solid Ni(C11H17O2)2 (C11H17O2 has SMILES C=CCCCCC(C(C)=O)=C(C)[O-]), molecular crystal, space group P2/c, 2 formula units per primitive cell | rev-vdW-DF2 (remark: this method missed its lab check on differences between like compounds; this functional's sublimation energies depend on the pseudopotentials) | static energy of sublimation ΔE$_{sub}$, phonons and molecular vibrations excluded 195.1 kJ mol⁻¹ | molar enthalpy of sublimation at T = 298 K, taken as the electronic sublimation energy minus 2RT 190.1 kJ mol⁻¹ | energy required to separate the crystal into isolated molecules frozen at their crystal geometry 201.9 kJ mol⁻¹ | energy change on relaxing an isolated molecule from its crystal geometry -6.9 kJ mol⁻¹
the aqueous cleavage of the Si-H bond of Si(OH)3-H by water (helped by NH3), 3 further explicit waters, etchant at 1 mol/L, an alternative to the lowest path found, associative path | PBE0-D3(BJ)/SMD//B3LYP-D4 (remark: this method missed its lab check) | ΔG‡(25 °C, largest rise from reactants or any earlier minimum) 73.7 kJ mol⁻¹
NbAl$_{3}$ (niobium trialuminide) in I4/mmm, cadmium diffusing by the vacancy mechanism, on the Al sublattice, in a pair with one Al vacancy | RPBE on r2SCAN geometries (remark: not checked against measurements) | solute–vacancy binding energy (positive = attractive) -0.05 eV
amorphous oxide with a metal composition of In:Ga:Zn = 4:2:3, Zn atom (bonded to 4 O; 2.81 Å from the defect) at interstitial H (charge -1; as H on metal; nearest metals Zn at 1.6 Å, In at 2.0 Å, Zn at 2.7 Å, Zn at 2.8 Å and Zn at 3.1 Å) | LAK on r2SCAN geometries (remark: such values missed their lab check; a learned potential made the glass; usually not the lowest form at this charge; includes a lasting rearrangement of the glass) | electric quadrupole interaction constant C_Q(⁶⁷Zn) 34.1 MHz
gaseous GeH3Cl, name: chlorogermane | binary-encounter-Bethe (BEB) theory on G0W0 levels//ωB97X-D3(BJ) (remark: this method missed its lab check) | maximum total electron-impact ionization cross section 8.19 Å²
bare Ru(0001), band of the rock of CH3 bonded to three Ru (the lower in wavenumber of 2 such; one mode per cell) at the reacting site after the step GaMe3 → GaMe2* + Me*, 1.0 nm² cell | rev-vdW-DF2 (remark: not checked against measurements; the product may have lower forms) | IR intensity per cell with the field normal to the surface 0.0 km/mol
a-Ga-Zn-O (cation ratio Ga:Zn = 1:2), O atom (neighbours Ga at 1.82 Å (which has 4 O), Ga at 1.82 Å (4 O), Zn at 1.93 Å (4 O)), defect-free, melt-quenched sample 6, broadened by 1 eV, energy scale aligned to the experimental peak of ZnO | r2SCAN with half a core hole (remark: not checked against measurements; a learned potential made the glass) | peak absorption cross section at the oxygen K edge (1st peak out of 3) 1.11 Mb | O K-edge XAS intensity at the top of peak 2 of 3 (as a cross section) 1.13 Mb | photoabsorption cross-section σ at the 3rd of 3 O K-edge peaks 0.65 Mb
amorphous In-Zn oxide (In:Zn = 5:1), In atom (bonded to 5 O; 2.32 Å from the defect) at an O vacancy holding two H (charge +2; as one H on metal and a hydroxyl; the missing O was bonded to 3 In; nearest metals In at 2.0 Å, In at 2.1 Å, In at 2.3 Å, Zn at 3.4 Å and In at 3.6 Å) | LAK on r2SCAN geometries (remark: such values missed their lab check, which had only other elements; a learned potential made the glass) | QCC C_Q for In-115 381 MHz
amorphous SiBCN network in which 8% of the atoms are hydrogen (simulation cell Si$_{28}$B$_{24}$N$_{54}$C$_{8}$H$_{10}$), reaction B-N + HBr → B-Br + H-N of one molecule with one B-N bond, at one representative 1.44 Å bond, attacked B coordinated to 2 N and 1 C, leaving N coordinated to 2 B and 1 Si at 98° and 129° to that bond | r2SCAN on r2SCAN+rVV10 geometries (remark: not checked against measurements; the glass is a bond-switching model; this glass's gap and easiest reactions may be those of defects) | energy of the unreacted molecule adjacent to the bond vs. the isolated molecule and guest-free glass 2.62 eV
InAl3As4 in P-43m, Ca on In's site, an ordered alloy, in the growth that favours it most, with chemical potentials relative to the elements of -2.56 eV for Ca and -0.74 eV for In | r2SCAN with HSE06 band edges (remark: not converged with the cell's size; not checked against measurements) | defect formation energy of the 0 charge state for E$_{F}$ at the valence band edge 2.28 eV
substrate-free ZrO$_{2}$ film with a thickness of 6 cation layers, cut parallel to the (100) plane of the polar Pca21 crystal, [001] polar axis, nitrogen replacing surface oxygen, 1 × (2 N for 3 O) per face per 26 Å² | r2SCAN on r2SCAN+rVV10 geometries (remark: not checked against measurements; the bare film is only metastable) | substitution energy relative to the bare film per 3 O replaced with 2 N, with NH$_{3}$ as reactant and H$_{2}$O as product (negative if favourable) 5.350 eV
zinc-blende ZnTe, lithium interstitial (Li$_{i}$) | HSE06 (remark: the carriers may be the host's own; a lower state may be missing; a further charge may be stable; this method missed its lab check) | only stable charge state 1 e